Simulation summary

Compound & Symmetry & System & Method & Remark & Result \\
\hline
monoclinic tungsten oxide WO$_3$ & P2$_1$/c & silver in an interstitial position (Ag$_\text{i}$) & DD-RSH-CAM & this charge state isn't settled & shortest Ag–O bond length, q = +3 2.14 Å; shortest Ag–O bond length, q = +2 2.39 Å; shortest Ag–O bond length, q = +1 2.42 Å \\
rhombohedral NbLiO$_3$ & R3c & silver dopant on a lithium site (Ag$_\text{Li}$) & DFT (r2SCAN) & this charge state isn't settled & shortest Ag–O bond length, q = +2 2.13 Å; Ag dopant offset from the lattice site at q = +2 0.06 Å; shortest Ag–O bond length, q = -1 2.17 Å; Ag dopant offset from the lattice site at q = -1 0.55 Å \\